DFT results

HSE03 predicts that Fe5 Ga6 Mn1 in Immm, No. 71 (remark: not the ground state) has a near-Fermi-level density of states (DOS, window half-width ≈ 0.4 eV) of 0.251 states/eV per atom, a DOS spin polarization near E$_F$ of -10.74 % and a largest local magnetic moment (spin contribution) of 3.598 Bohr magnetons.
AM05 predicts that CoAuAgIn in I-4m2 has a near-Fermi-level density of states (DOS, window half-width ≈ 0.4 eV) of 0.820 states/eV per atom and a largest local magnetic moment (spin contribution) of 1.191 Bohr magnetons.
DFT-r2SCAN gives Au8 In3 Sn1 in R3m, No. 160 a near-Fermi-level density of states (DOS, window half-width ≈ 0.4 eV) of 0.369 states/eV per atom.
r2SCAN+SOC predicts that W2 Zr1 in P6$_3$/mmc, No. 194 (fixed TiW$_2$ cell) has a near-Fermi-level density of states (DOS, window half-width ≈ 0.4 eV) of 0.539 states/eV per atom.
DFT-PBEsol predicts that Cu3SbSe4 in Fmm2 has a near-Fermi-level density of states (DOS, window half-width ≈ 0.4 eV) of 0.389 states/eV per atom.
r2SCAN-L predicts that As6 Au1 Ga2 Sb3 in P3m1, No. 156 has a near-Fermi-level density of states (DOS, window half-width ≈ 0.4 eV) of 0.343 states/eV per atom.
DFT-r2SCAN gives Se1 Te2 Zn3 in C2/c, No. 15 a near-Fermi-level density of states (DOS, window half-width ≈ 0.4 eV) of 0.270 states/eV per atom.
rSCAN predicts that Mo2 Nb1 Ta3 in P4/mmm, No. 123 has a near-Fermi-level density of states (DOS, window half-width ≈ 0.4 eV) of 0.947 states/eV per atom.
r2SCAN+rVV10 predicts that Pt1 Se8 Sn2 V1 in P3m1, No. 156 (-0.8% [0001] uniaxial strain) has a near-Fermi-level density of states (DOS, window half-width ≈ 0.4 eV) of 0.288 states/eV per atom, a DOS spin polarization near E$_F$ of 67.96 % and a largest local magnetic moment (spin contribution) of 1.701 Bohr magnetons.
optPBE-vdW gives Al8 Ta2 W1 in C2/m, No. 12 a near-Fermi-level density of states (DOS, window half-width ≈ 0.4 eV) of 0.397 states/eV per atom.
DFT-PBEsol predicts that hexagonal Laves phase Mn$_2$Co$_3$Ge (under biaxial strain of -1.5% in the (11$\bar{2}$0) plane) has a near-Fermi-level density of states (DOS, window half-width ≈ 0.4 eV) of 1.183 states/eV per atom, a DOS spin polarization near E$_F$ of -29.53 %, a largest local magnetic moment (spin contribution) of 3.280 Bohr magnetons, a strain energy of 3.773 meV atom⁻¹ and an average in-plane normal stress (+ tensile, − compressive) of -4.033 GPa.
DFT (LDA) gives Pt2 Se5 Te3 V2 in P3m1, No. 156 (remark: doubtful: the average over energy may be far from the value at the Fermi level itself, and can even change the other way) a near-Fermi-level density of states (DOS, window half-width ≈ 0.4 eV) of 0.626 states/eV per atom.
DFT-r2SCAN gives B2 Co1 Mn1 in Pmc2$_1$, No. 26 (P = 6 GPa) a near-Fermi-level density of states (DOS, window half-width ≈ 0.4 eV) of 0.457 states/eV per atom, a DOS spin polarization near E$_F$ of -43.98 %, a G$_{VRH}$ of 167.2 GPa, a polycrystalline Young's modulus (Hill) of 420.4 GPa, a largest local magnetic moment (spin contribution) of 2.178 Bohr magnetons and a VRH Poisson's ratio of 0.258.
DFT-r2SCAN gives Nb4VB6 in Cmmm a near-Fermi-level density of states (DOS, window half-width ≈ 0.4 eV) of 0.316 states/eV per atom.
DFT (LDA) predicts that As1 Hf1 Sb1 Zr1 in P$\bar{3}$m1, No. 164 has a near-Fermi-level density of states (DOS, window half-width ≈ 0.4 eV) of 0.306 states/eV per atom.
DFT-PBEsol predicts that copper gallium oxide (CuGaO$_2$) in Pm, No. 6 (remark: doubtful: the average over energy may be far from the value at the Fermi level itself, and can even change the other way) has a near-Fermi-level density of states (DOS, window half-width ≈ 0.4 eV) of 0.308 states/eV per atom.
OFR2 gives Cd1 Li9 Mg2 O3 in P$\bar{3}$m1, No. 164 a near-Fermi-level density of states (DOS, window half-width ≈ 0.4 eV) of 0.394 states/eV per atom.
DFT-r2SCAN gives paramelaconite (Cu$_4$O$_3$) (under biaxial strain of -2.4% in the (110) plane) (remark: doubtful: the average over energy may be far from the value at the Fermi level itself, and can even change the other way) a near-Fermi-level density of states (DOS, window half-width ≈ 0.4 eV) of 0.175 states/eV per atom and a DOS spin polarization near E$_F$ of -5.32 %.
DFT-r2SCAN gives Mo2 S3 Te5 Ti2 in P3m1, No. 156 a near-Fermi-level density of states (DOS, window half-width ≈ 0.4 eV) of 0.372 states/eV per atom.
r2SCAN+SOC predicts that Ir1 Si1 Zr1 in Pnma, No. 62 has a near-Fermi-level density of states (DOS, window half-width ≈ 0.4 eV) of 0.500 states/eV per atom and an energy relative to the P$\bar{6}$2m phase of -37.68 meV atom⁻¹.
DFT (LDA) predicts that S3 Se1 Ta8 in I4mm, No. 107 has a near-Fermi-level density of states (DOS, window half-width ≈ 0.4 eV) of 0.518 states/eV per atom.
DFT-r2SCAN predicts that Co1 Se5 Ta1 in Cmcm, No. 63 (+2.25% [100] uniaxial strain) has a near-Fermi-level density of states (DOS, window half-width ≈ 0.4 eV) of 0.603 states/eV per atom.
DFT-r2SCAN gives NaHg in Pmma (at 4 GPa, started as Cmcm) a near-Fermi-level density of states (DOS, window half-width ≈ 0.4 eV) of 0.363 states/eV per atom and an enthalpy with the Pmma phase taken as zero of 0.790 meV atom⁻¹.
DFT-PBEsol predicts that Fe6 In2 Pb3 Sn1 in Imm2, No. 44 (P = 3 GPa) (remark: not the ground state; doubtful: the average over energy may be far from the value at the Fermi level itself, and can even change the other way) has a near-Fermi-level density of states (DOS, window half-width ≈ 0.4 eV) of 0.707 states/eV per atom.